DFT results

With DFT-LDA, we obtain for rutile-type TiO2 with 2 substitutional Al on the Ti sublattice and 1 vacancy on the O sublattice per 8-formula-unit cell (lowest arrangement found, (001) film at -1% biaxial strain, space group Cm, the ideal rutile cell's axes a ≤ b, single domain at 0 K and fixed strain) (remark: the same calculation in r2SCAN+rVV10 missed its lab check; r2SCAN+rVV10 missed a lab check of how strain shifts anatase's soft mode; undoped rutile TiO2 comes out much too soft) an out-of-plane ΔP at 1 MV/cm (softer polarity) of 5.75 μC cm⁻² and an electrostatic energy density stored at 1 MV/cm in the dielectrically softer direction along the film normal of 2.88 J/cm³.
With PBEsol on r2SCAN+rVV10 geometries, we obtain for a free-standing (101) slab of polar orthorhombic (Pca21) HfO2 with 8 cation layers (polar axis c, with 5 H2O taken up on each face per 36 Å² cell) (remark: not checked against measurements) an energy of the parent bulk crystal relative to the bulk monoclinic (P21/c) phase of 60.0 meV per cation.